Relaxed structures from a DFT study of atomic H adsorbed on Al-terminated Al3Ti(110) precovered with 11.4 C per nm²

They can include metastable forms and reference structures, such as a clean host or a free molecule. Learned potentials proposed many of the starting structures, and made any amorphous part.

A slab (Al66C16HTi18), relaxed in rev-vdW-DF2 with the first 48 atoms held:
101
Lattice="10.842 0 0 -2.7105 12.9145 0 0 0 25" pbc="T T F"
Al 1.355 2.152 6
Al 4.066 2.152 6
Al 6.776 2.152 6
Al 9.487 2.152 6
Al -1.355 6.457 6
Al 1.355 6.457 6
Al 4.066 6.457 6
Al 6.776 6.457 6
Al -1.355 10.762 6
Al 1.355 10.762 6
Al 4.066 10.762 6
Al 6.776 10.762 6
Al 0 0 7.355
Ti 2.711 0 7.355
Al 5.421 0 7.355
Ti 8.132 0 7.355
Ti 0 4.305 7.355
Al 2.71 4.305 7.355
Ti 5.421 4.305 7.355
Al 8.132 4.305 7.355
Al 0 8.61 7.355
Ti 2.711 8.61 7.355
Al 5.421 8.61 7.355
Ti 8.131 8.61 7.355
Al 1.355 2.152 8.71
Al 4.066 2.152 8.71
Al 6.776 2.152 8.71
Al 9.487 2.152 8.71
Al -1.355 6.457 8.71
Al 1.355 6.457 8.71
Al 4.066 6.457 8.71
Al 6.776 6.457 8.71
Al -1.355 10.762 8.71
Al 1.355 10.762 8.71
Al 4.066 10.762 8.71
Al 6.776 10.762 8.71
Ti 0 0 10.066
Al 2.711 0 10.066
Ti 5.421 0 10.066
Al 8.132 0 10.066
Al 0 4.305 10.066
Ti 2.71 4.305 10.066
Al 5.421 4.305 10.066
Ti 8.132 4.305 10.066
Ti 0 8.61 10.066
Al 2.711 8.61 10.066
Ti 5.421 8.61 10.066
Al 8.131 8.61 10.066
Al 6.66 2.07 11.283
Al 4.057 2.259 11.308
Al -1.445 10.716 11.291
Al 9.407 6.505 11.428
Al 1.281 10.762 11.384
Al 4.014 10.78 11.388
Al 6.703 10.873 11.35
Al 1.433 2.035 11.525
Al 1.336 6.38 11.47
Al 6.661 6.541 11.467
Al 4.012 6.611 11.532
Al 9.389 2.099 11.591
C 9.445 4.243 11.614
Al 4.838 0.106 12.608
Ti 5.669 4.2 12.7
Al -0.175 8.519 12.801
Ti 8.086 8.908 12.777
Ti 5.025 12.836 12.816
C 3.188 1.337 12.928
Al 2.765 4.304 12.855
Al 5.263 8.758 13.016
Ti 0.063 3.951 13.141
Ti -0.435 12.382 13.073
Ti 2.588 9.201 13.17
Al 10.347 0.045 13.304
C 9.189 7.185 13.337
C -1.312 10.265 13.314
Al 8.309 4.688 13.381
C 1.281 5.548 13.373
C 6.635 5.78 13.451
C 3.877 7.433 13.497
C 4.354 10.63 13.508
C 1.423 11.28 13.473
C 9.055 1.546 13.574
Al 7.211 2.233 13.911
C 4.27 4.1 14.146
C 5.983 0.732 14.239
Al 1.693 1.876 14.258
Al 4.483 2.153 14.271
C 6.797 8.897 14.294
Al 4.873 5.975 14.418
Al 2.245 6.888 14.383
C 1.031 8.386 14.442
Al 6.188 10.748 14.406
C 1.062 0.054 14.534
Al -0.321 6.261 14.455
Al 7.548 7.129 14.53
Al 3.059 11.704 14.552
C 9.751 4.452 14.723
Al 0.299 10.175 14.725
Al -2.087 11.142 15.08
Al 9.698 2.554 15.21
H 9.692 1.911 16.663

A slab (Al66C16HTi18), relaxed in rev-vdW-DF2 with the first 48 atoms held:
101
Lattice="10.842 0 0 -2.7105 12.9145 0 0 0 25" pbc="T T F"
Al 1.355 2.152 6
Al 4.066 2.152 6
Al 6.776 2.152 6
Al 9.487 2.152 6
Al -1.355 6.457 6
Al 1.355 6.457 6
Al 4.066 6.457 6
Al 6.776 6.457 6
Al -1.355 10.762 6
Al 1.355 10.762 6
Al 4.066 10.762 6
Al 6.776 10.762 6
Al 0 0 7.355
Ti 2.711 0 7.355
Al 5.421 0 7.355
Ti 8.132 0 7.355
Ti 0 4.305 7.355
Al 2.71 4.305 7.355
Ti 5.421 4.305 7.355
Al 8.132 4.305 7.355
Al 0 8.61 7.355
Ti 2.711 8.61 7.355
Al 5.421 8.61 7.355
Ti 8.131 8.61 7.355
Al 1.355 2.152 8.71
Al 4.066 2.152 8.71
Al 6.776 2.152 8.71
Al 9.487 2.152 8.71
Al -1.355 6.457 8.71
Al 1.355 6.457 8.71
Al 4.066 6.457 8.71
Al 6.776 6.457 8.71
Al -1.355 10.762 8.71
Al 1.355 10.762 8.71
Al 4.066 10.762 8.71
Al 6.776 10.762 8.71
Ti 0 0 10.066
Al 2.711 0 10.066
Ti 5.421 0 10.066
Al 8.132 0 10.066
Al 0 4.305 10.066
Ti 2.71 4.305 10.066
Al 5.421 4.305 10.066
Ti 8.132 4.305 10.066
Ti 0 8.61 10.066
Al 2.711 8.61 10.066
Ti 5.421 8.61 10.066
Al 8.131 8.61 10.066
Al 6.674 2.062 11.276
Al 4.067 2.269 11.281
Al -1.447 10.768 11.331
Al 6.688 10.803 11.327
Al 4.011 10.732 11.354
Al 1.265 10.79 11.402
Al 1.458 2.009 11.527
Al 9.422 2.111 11.512
Al 1.337 6.429 11.47
Al 6.689 6.518 11.471
Al 9.423 6.505 11.505
Al 4.024 6.646 11.541
C 9.449 4.259 11.591
Al 4.788 0.148 12.605
Ti 5.716 4.15 12.711
Ti 8.149 8.895 12.824
Ti 4.952 12.753 12.771
C 3.169 1.368 12.854
Ti 0.197 4.032 12.942
Al 2.813 4.386 12.879
Al -0.091 8.504 12.91
Al 7.66 12.836 12.949
Al 5.258 8.739 13.024
Ti 2.618 9.309 13.229
Ti -0.48 12.445 13.245
C 8.936 1.31 13.376
Al 8.338 4.477 13.405
C 1.284 5.65 13.406
C 6.727 5.722 13.439
C -1.429 10.445 13.353
C 9.314 7.182 13.476
C 3.861 7.433 13.532
C 1.371 11.355 13.467
C 4.37 10.655 13.553
Al 7.248 2.152 13.971
C 4.326 4.105 14.114
C 5.946 0.729 14.267
Al 1.923 2.052 14.275
C 6.796 8.827 14.266
Al 4.462 2.135 14.384
Al 4.917 5.981 14.368
Al 2.176 7.015 14.433
Al 6.291 10.708 14.389
C 0.722 0.508 14.545
Al 7.595 7.079 14.536
C 1.156 8.656 14.507
C 9.878 4.074 14.639
Al -0.38 5.987 14.57
Al 3.024 11.72 14.57
Al 10.155 2.087 14.67
Al 0.199 10.321 14.784
Al -2.187 11.511 15.21
H 3.175 1.978 15.557

A slab (Al66C16HTi18), relaxed in rev-vdW-DF2 with the first 48 atoms held:
101
Lattice="10.842 0 0 -2.7105 12.9145 0 0 0 25" pbc="T T F"
Al 1.355 2.152 6
Al 4.066 2.152 6
Al 6.776 2.152 6
Al 9.487 2.152 6
Al -1.355 6.457 6
Al 1.355 6.457 6
Al 4.066 6.457 6
Al 6.776 6.457 6
Al -1.355 10.762 6
Al 1.355 10.762 6
Al 4.066 10.762 6
Al 6.776 10.762 6
Al 0 0 7.355
Ti 2.711 0 7.355
Al 5.421 0 7.355
Ti 8.132 0 7.355
Ti 0 4.305 7.355
Al 2.71 4.305 7.355
Ti 5.421 4.305 7.355
Al 8.132 4.305 7.355
Al 0 8.61 7.355
Ti 2.711 8.61 7.355
Al 5.421 8.61 7.355
Ti 8.131 8.61 7.355
Al 1.355 2.152 8.71
Al 4.066 2.152 8.71
Al 6.776 2.152 8.71
Al 9.487 2.152 8.71
Al -1.355 6.457 8.71
Al 1.355 6.457 8.71
Al 4.066 6.457 8.71
Al 6.776 6.457 8.71
Al -1.355 10.762 8.71
Al 1.355 10.762 8.71
Al 4.066 10.762 8.71
Al 6.776 10.762 8.71
Ti 0 0 10.066
Al 2.711 0 10.066
Ti 5.421 0 10.066
Al 8.132 0 10.066
Al 0 4.305 10.066
Ti 2.71 4.305 10.066
Al 5.421 4.305 10.066
Ti 8.132 4.305 10.066
Ti 0 8.61 10.066
Al 2.711 8.61 10.066
Ti 5.421 8.61 10.066
Al 8.131 8.61 10.066
Al 6.674 2.06 11.28
Al 4.085 2.298 11.282
Al 4.014 10.736 11.347
Al 6.692 10.796 11.337
Al -1.44 10.72 11.352
Al 1.261 10.787 11.413
Al 1.456 2.057 11.484
Al 9.409 2.115 11.5
Al 1.339 6.418 11.46
Al 6.692 6.517 11.466
Al 9.415 6.495 11.503
Al 4.03 6.643 11.537
C 9.449 4.255 11.59
Al 4.829 0.152 12.601
Ti 5.721 4.16 12.71
Ti 4.964 12.75 12.766
C 3.221 1.381 12.853
Ti 0.201 4.033 12.928
Al 2.838 4.439 12.871
Al -0.056 8.424 12.885
Ti 8.163 8.871 12.852
Al 7.668 12.861 12.877
Al 5.28 8.722 13.003
Ti -0.485 12.501 13.089
Ti 2.655 9.248 13.185
C 8.953 1.299 13.38
Al 8.348 4.48 13.411
C 1.291 5.648 13.409
C 6.738 5.724 13.429
C -1.449 10.461 13.396
C 9.322 7.16 13.496
C 3.869 7.426 13.531
C 4.36 10.639 13.541
C 1.354 11.409 13.472
Al 7.267 2.155 13.964
Al 1.901 2.08 14.175
C 4.329 4.13 14.153
C 5.969 0.729 14.272
Al 4.519 2.169 14.3
C 6.793 8.811 14.278
Al 4.945 5.998 14.392
Al 6.26 10.684 14.412
C 0.782 0.475 14.509
Al 2.188 7.003 14.452
C 1.186 8.659 14.477
C 9.889 4.058 14.642
Al -0.366 5.962 14.593
Al 7.598 7.06 14.564
Al 3.02 11.712 14.555
Al 10.17 2.078 14.67
Al 0.213 10.308 14.669
Al -2.215 11.495 15.069
H -0.78 10.853 16.026

A slab (Al66C16HTi18), relaxed in rev-vdW-DF2 with the first 48 atoms held:
101
Lattice="10.842 0 0 -2.7105 12.9145 0 0 0 25" pbc="T T F"
Al 1.355 2.152 6
Al 4.066 2.152 6
Al 6.776 2.152 6
Al 9.487 2.152 6
Al -1.355 6.457 6
Al 1.355 6.457 6
Al 4.066 6.457 6
Al 6.776 6.457 6
Al -1.355 10.762 6
Al 1.355 10.762 6
Al 4.066 10.762 6
Al 6.776 10.762 6
Al 0 0 7.355
Ti 2.711 0 7.355
Al 5.421 0 7.355
Ti 8.132 0 7.355
Ti 0 4.305 7.355
Al 2.71 4.305 7.355
Ti 5.421 4.305 7.355
Al 8.132 4.305 7.355
Al 0 8.61 7.355
Ti 2.711 8.61 7.355
Al 5.421 8.61 7.355
Ti 8.131 8.61 7.355
Al 1.355 2.152 8.71
Al 4.066 2.152 8.71
Al 6.776 2.152 8.71
Al 9.487 2.152 8.71
Al -1.355 6.457 8.71
Al 1.355 6.457 8.71
Al 4.066 6.457 8.71
Al 6.776 6.457 8.71
Al -1.355 10.762 8.71
Al 1.355 10.762 8.71
Al 4.066 10.762 8.71
Al 6.776 10.762 8.71
Ti 0 0 10.066
Al 2.711 0 10.066
Ti 5.421 0 10.066
Al 8.132 0 10.066
Al 0 4.305 10.066
Ti 2.71 4.305 10.066
Al 5.421 4.305 10.066
Ti 8.132 4.305 10.066
Ti 0 8.61 10.066
Al 2.711 8.61 10.066
Ti 5.421 8.61 10.066
Al 8.131 8.61 10.066
Al 6.665 2.064 11.275
Al 4.075 2.246 11.296
Al -1.441 10.798 11.347
Al 6.705 10.804 11.326
Al 4.022 10.724 11.366
Al 1.248 10.772 11.411
Al 1.454 2.018 11.481
Al 9.422 2.096 11.511
Al 1.332 6.422 11.462
Al 6.688 6.52 11.476
Al 9.418 6.507 11.489
Al 4.025 6.641 11.547
C 9.452 4.251 11.581
Al 4.789 0.045 12.594
Ti 5.699 4.157 12.697
C 3.177 1.281 12.845
Al 2.818 4.424 12.848
Ti 8.15 8.895 12.819
Ti 0.192 4.021 12.924
Al -0.09 8.472 12.917
Ti 4.91 12.725 12.857
Al 5.251 8.728 13.034
Al 7.678 12.831 12.955
Ti 2.616 9.342 13.252
C 8.944 1.297 13.367
Al 8.338 4.517 13.379
C 1.279 5.638 13.404
C -1.438 10.448 13.367
Ti -0.445 12.355 13.399
C 6.698 5.716 13.455
C 9.296 7.156 13.471
C 3.864 7.415 13.541
C 4.344 10.642 13.527
C 1.383 11.285 13.528
Al 7.279 2.175 13.961
C 6.003 0.697 14.123
Al 1.867 2.07 14.128
C 4.292 4.069 14.146
Al 4.54 2.111 14.198
C 6.8 8.83 14.262
Al 4.899 5.953 14.398
Al 2.177 7.006 14.418
Al 6.287 10.706 14.382
Al 7.579 7.08 14.536
C 1.134 8.615 14.528
C 0.717 0.537 14.608
C 9.861 4.07 14.623
Al -0.379 5.979 14.562
Al 10.136 2.085 14.694
Al 3.038 11.694 14.744
Al 0.182 10.259 14.841
Al -2.234 11.546 15.279
H 2.906 11.347 16.301

A slab (Al66C16HTi18), relaxed in rev-vdW-DF2 with the first 48 atoms held:
101
Lattice="10.842 0 0 -2.7105 12.9145 0 0 0 25" pbc="T T F"
Al 1.355 2.152 6
Al 4.066 2.152 6
Al 6.776 2.152 6
Al 9.487 2.152 6
Al -1.355 6.457 6
Al 1.355 6.457 6
Al 4.066 6.457 6
Al 6.776 6.457 6
Al -1.355 10.762 6
Al 1.355 10.762 6
Al 4.066 10.762 6
Al 6.776 10.762 6
Al 0 0 7.355
Ti 2.711 0 7.355
Al 5.421 0 7.355
Ti 8.132 0 7.355
Ti 0 4.305 7.355
Al 2.71 4.305 7.355
Ti 5.421 4.305 7.355
Al 8.132 4.305 7.355
Al 0 8.61 7.355
Ti 2.711 8.61 7.355
Al 5.421 8.61 7.355
Ti 8.131 8.61 7.355
Al 1.355 2.152 8.71
Al 4.066 2.152 8.71
Al 6.776 2.152 8.71
Al 9.487 2.152 8.71
Al -1.355 6.457 8.71
Al 1.355 6.457 8.71
Al 4.066 6.457 8.71
Al 6.776 6.457 8.71
Al -1.355 10.762 8.71
Al 1.355 10.762 8.71
Al 4.066 10.762 8.71
Al 6.776 10.762 8.71
Ti 0 0 10.066
Al 2.711 0 10.066
Ti 5.421 0 10.066
Al 8.132 0 10.066
Al 0 4.305 10.066
Ti 2.71 4.305 10.066
Al 5.421 4.305 10.066
Ti 8.132 4.305 10.066
Ti 0 8.61 10.066
Al 2.711 8.61 10.066
Ti 5.421 8.61 10.066
Al 8.131 8.61 10.066
Al 6.66 2.059 11.282
Al 4.072 2.252 11.304
Al 6.722 10.817 11.316
Al 1.343 6.412 11.402
Al 4.007 10.694 11.431
Al -1.381 10.838 11.357
Al 1.45 2.03 11.482
Al 9.42 2.113 11.523
Al 6.672 6.535 11.468
Al 9.401 6.503 11.468
Al 1.306 10.688 11.523
C 9.436 4.264 11.592
Al 4.022 6.731 11.585
Al 4.806 0.073 12.634
Ti 5.703 4.182 12.698
Al 2.828 4.463 12.821
Al 0.032 8.372 12.844
Ti 8.213 8.957 12.814
Ti 5.054 12.766 12.759
C 3.183 1.312 12.867
Ti 0.19 4.069 12.93
Al 5.235 8.806 13.031
Al 7.749 12.877 12.989
C 8.987 1.348 13.411
Al 8.337 4.539 13.425
C 1.28 5.684 13.363
C 6.701 5.755 13.441
C 9.302 7.196 13.421
C -1.506 10.6 13.384
C 4.434 10.795 13.539
Ti -0.443 12.436 13.499
C 3.87 7.526 13.631
C 1.39 11.293 13.648
Al 7.272 2.187 13.941
Ti 2.646 9.581 13.902
Al 1.875 2.156 14.135
C 4.288 4.137 14.15
Al 4.516 2.178 14.231
C 6.824 8.881 14.214
C 5.958 0.784 14.279
Al 4.917 6.008 14.39
Al 2.17 7.031 14.364
Al 6.372 10.765 14.367
Al 7.59 7.129 14.492
Al -0.355 6.085 14.562
C 0.743 0.635 14.672
Al 10.146 2.174 14.735
C 9.892 4.162 14.653
C 0.974 8.514 14.662
Al 3.145 11.845 14.744
Al 0.013 10.205 14.821
Al -2.24 11.663 15.366
H 2.877 10.412 15.667

A slab (Al66C16Ti18), relaxed in rev-vdW-DF2 with the first 48 atoms held:
100
Lattice="10.842 0 0 -2.7105 12.9145 0 0 0 25" pbc="T T F"
Al 1.355 2.152 6
Al 4.066 2.152 6
Al 6.776 2.152 6
Al 9.487 2.152 6
Al -1.355 6.457 6
Al 1.355 6.457 6
Al 4.066 6.457 6
Al 6.776 6.457 6
Al -1.355 10.762 6
Al 1.355 10.762 6
Al 4.066 10.762 6
Al 6.776 10.762 6
Al 0 0 7.355
Ti 2.711 0 7.355
Al 5.421 0 7.355
Ti 8.132 0 7.355
Ti 0 4.305 7.355
Al 2.71 4.305 7.355
Ti 5.421 4.305 7.355
Al 8.132 4.305 7.355
Al 0 8.61 7.355
Ti 2.711 8.61 7.355
Al 5.421 8.61 7.355
Ti 8.131 8.61 7.355
Al 1.355 2.152 8.71
Al 4.066 2.152 8.71
Al 6.776 2.152 8.71
Al 9.487 2.152 8.71
Al -1.355 6.457 8.71
Al 1.355 6.457 8.71
Al 4.066 6.457 8.71
Al 6.776 6.457 8.71
Al -1.355 10.762 8.71
Al 1.355 10.762 8.71
Al 4.066 10.762 8.71
Al 6.776 10.762 8.71
Ti 0 0 10.066
Al 2.711 0 10.066
Ti 5.421 0 10.066
Al 8.132 0 10.066
Al 0 4.305 10.066
Ti 2.71 4.305 10.066
Al 5.421 4.305 10.066
Ti 8.132 4.305 10.066
Ti 0 8.61 10.066
Al 2.711 8.61 10.066
Ti 5.421 8.61 10.066
Al 8.131 8.61 10.066
Al 6.667 2.056 11.284
Al 4.074 2.266 11.289
Al -1.437 10.791 11.343
Al 6.698 10.804 11.33
Al 4.017 10.73 11.355
Al 1.26 10.77 11.404
Al 1.455 2.027 11.485
Al 9.42 2.098 11.513
Al 1.336 6.427 11.46
Al 6.69 6.518 11.475
Al 9.419 6.503 11.498
C 9.448 4.25 11.587
Al 4.029 6.654 11.55
Al 4.798 0.092 12.587
Ti 5.709 4.156 12.703
C 3.183 1.312 12.842
Al 2.828 4.439 12.849
Ti 8.165 8.894 12.825
Ti 4.979 12.746 12.775
Ti 0.197 4.032 12.924
Al -0.072 8.471 12.906
Al 5.266 8.738 13.035
Al 7.696 12.837 12.961
Ti 2.625 9.319 13.26
Ti -0.458 12.398 13.347
C 8.962 1.304 13.383
Al 8.338 4.486 13.404
C 1.287 5.648 13.401
C 6.719 5.72 13.448
C -1.435 10.464 13.366
C 9.316 7.17 13.475
C 1.388 11.312 13.494
C 3.871 7.432 13.551
C 4.387 10.649 13.559
Al 7.267 2.151 13.96
Al 1.879 2.093 14.141
C 4.304 4.095 14.148
C 5.971 0.711 14.235
Al 4.524 2.137 14.232
C 6.813 8.83 14.264
Al 4.921 5.973 14.397
Al 2.185 7.004 14.437
Al 6.314 10.709 14.391
Al 7.597 7.077 14.536
C 1.147 8.629 14.525
C 0.742 0.545 14.601
C 9.88 4.079 14.637
Al -0.368 5.984 14.569
Al 3.048 11.711 14.588
Al 10.152 2.1 14.697
Al 0.186 10.281 14.807
Al -2.205 11.552 15.267
